compound; space group; system; theory; remark; result
SrMgLaIn; P4mm; (110) surface, 13.9 Å film; r2SCAN+SOC; -; density of states within about 0.2 eV of the Fermi level 0.840 states/eV per atom
W₄Ti (101); #87; slab thickness = 8.6 Å; DFT (PBEsol); -; density of states within about 0.2 eV of the Fermi level 0.855 states/eV per atom
Pd₂Ti₃ (110); #123; slab thickness = 4.0 Å; r2SCAN+rVV10; -; "density of states within about 0.2 eV of the Fermi level 1.066 states/eV per atom; spin polarisation near the Fermi level 32.41 %; largest spin moment on one atom 1.042 μB"
La₃P₂ (11-20); #166; slab thickness = 8.3 Å; SCAN+rVV10; -; density of states within about 0.2 eV of the Fermi level 0.817 states/eV per atom
Ta₃Hf₂Si₄ (100); #14; slab thickness = 12.8 Å; r2SCAN+SOC; doubtful: the average over energy may be far from the value at the Fermi level itself, and can even change the other way; density of states within about 0.2 eV of the Fermi level 0.358 states/eV per atom
Ag₂AuS₂; #139; -; DFT-LDA; -; density of states within about 0.2 eV of the Fermi level 0.208 states/eV per atom
MoTi (010); #59; slab thickness = 8.9 Å; r2SCAN meta-GGA; -; density of states within about 0.2 eV of the Fermi level 1.036 states/eV per atom
beta-ThSi₂; -; -; HISS; -; "density of states within about 0.2 eV of the Fermi level 0.345 states/eV per atom; mean Fermi velocity 8.498 10⁵ m/s"
PdRhSe3; R-3; (10-10) surface, 7.3 Å film; r2SCAN+SOC; -; density of states within about 0.2 eV of the Fermi level 0.536 states/eV per atom
VPt; P4/mmm; (101) surface, 19.8 Å film; DFT (PBEsol); -; density of states within about 0.2 eV of the Fermi level 0.854 states/eV per atom
MgSc4AgZn2; R-3m; -; DFT (PBEsol); -; "density of states within about 0.2 eV of the Fermi level 0.885 states/eV per atom; shear modulus (Hill average) 36.82 GPa; Young's modulus (Hill average) 94.89 GPa; elastic constant C11 137.9 GPa; elastic constant C12 50.26 GPa; elastic constant C13 36.52 GPa"
YCu4Zn2; I4/mmm; (100) surface, 15.9 Å film; N12; -; density of states within about 0.2 eV of the Fermi level 0.408 states/eV per atom
AuPdSb₂; -; film, in (10-10) orientation,, thickness ≈ 15 Å; HSE06 hybrid DFT; -; density of states within about 0.2 eV of the Fermi level 0.374 states/eV per atom
CrB-type TaB; -; -; r2SCAN meta-GGA; -; density of states within about 0.2 eV of the Fermi level 0.210 states/eV per atom
Mo₄W₈V (10-11); #166; slab thickness = 11.4 Å; r2SCAN+SOC; -; density of states within about 0.2 eV of the Fermi level 0.634 states/eV per atom
GaRuCrV (110); #216; slab thickness = 4.2 Å; DFT (PBEsol); doubtful; "density of states within about 0.2 eV of the Fermi level 0.793 states/eV per atom; spin polarisation near the Fermi level -13.65 %; largest spin moment on one atom 2.553 μB"
Zr₃HfN₄ (110); #123; slab thickness = 9.1 Å; r2SCAN meta-GGA; -; density of states within about 0.2 eV of the Fermi level 0.423 states/eV per atom
InAg₂Au (100); #139; slab thickness = 6.1 Å; DFT (PBEsol); -; density of states within about 0.2 eV of the Fermi level 0.339 states/eV per atom
Sn₂Ni₃ (10-11); #166; slab thickness = 17.6 Å; HISS; -; density of states within about 0.2 eV of the Fermi level 0.423 states/eV per atom
Sn₂Ni₄Sr (101); #140; slab thickness = 8.2 Å; HSE06 hybrid DFT; -; density of states within about 0.2 eV of the Fermi level 0.406 states/eV per atom
AgKF₅ (100); #12; slab thickness = 4.2 Å; DFT (PBEsol); -; density of states within about 0.2 eV of the Fermi level 0.072 states/eV per atom
Cu₇Ag₃ (101); #123; slab thickness = 5.6 Å; HSE06 hybrid DFT; doubtful; density of states within about 0.2 eV of the Fermi level 0.259 states/eV per atom
Ga₃NAsSb (100); #44; slab thickness = 5.6 Å; DFT (PBEsol); -; density of states within about 0.2 eV of the Fermi level 0.246 states/eV per atom
MoPt2; -; (001) film, about 12 Å thick, with Ni for the outermost Pt; WC; -; density of states within about 0.2 eV of the Fermi level 1.036 states/eV per atom
SnIrLu (10-10); #189; slab thickness = 6.4 Å; HSE06 hybrid DFT; -; density of states within about 0.2 eV of the Fermi level 0.722 states/eV per atom
TaPt2; Immm; (001) surface, 12.7 Å film; r2SCAN+SOC; -; density of states within about 0.2 eV of the Fermi level 0.788 states/eV per atom
AuY₂Mg; -; film, in (110) orientation,, thickness ~8 Å, Hg replacing the outermost Au atoms; DFT (PBEsol); -; density of states within about 0.2 eV of the Fermi level 1.355 states/eV per atom
BiPdCa; -; film, in (110) orientation,, thickness ~7 Å, Sr replacing the outermost Ca atoms; r2SCAN meta-GGA; doubtful; density of states within about 0.2 eV of the Fermi level 0.751 states/eV per atom
YScCu2; P4/mmm; (110) surface, 9.4 Å film; DFT-LDA; doubtful; density of states within about 0.2 eV of the Fermi level 0.970 states/eV per atom
ZnRuLa; -; film, in (10-10) orientation,, slab thickness of about 12 Å, surface indexed in the ordered cell; DFT (PBEsol); -; density of states within about 0.2 eV of the Fermi level 0.574 states/eV per atom
Ag₄Au₅ (100); #139; slab thickness = 17.3 Å; HSE06 hybrid DFT; doubtful; density of states within about 0.2 eV of the Fermi level 0.290 states/eV per atom
Al₂Pt₄YMg (11-20); #166; slab thickness = 10.7 Å; r2SCAN+D3(BJ)-ATM; -; density of states within about 0.2 eV of the Fermi level 0.403 states/eV per atom